Computed values

When InCuNiSn (No. 31) is calculated with LDA, the formation energy is 0.1 eV per atom. We ran MACE-MPA-0 (machine-learned potential) on Ru4GeSi3 (No. 146) and found that its formation energy is -0.6 eV per atom. When PbMgCdSn2S5 (No. 107) is calculated with PBE, the formation energy is -0.6 eV per atom. We ran SevenNet-0 (machine-learned potential) on K2NbSbO6 (No. 225) and found that its formation energy is -2.0 eV per atom.